Calculated properties

Q: What does r²SCAN+SOC give for C14H12Cl3N5Os [C2/c]?
A: The VB spin splitting is 0.00 meV, the spin-splitting coefficient αVB is 0.00 eV Å, the CB spin splitting is 0.00 meV and the conduction-band spin-splitting coefficient α is 0.00 eV Å.

Task: estimate the r²SCAN+U result for Y3Al3Cr2O12 [Ia-3d].
Answer: average QTAIM charge of Y 2.27 e, average QTAIM charge of Al 2.55 e, average QTAIM charge of Cr 1.90 e and average QTAIM charge of O -1.52 e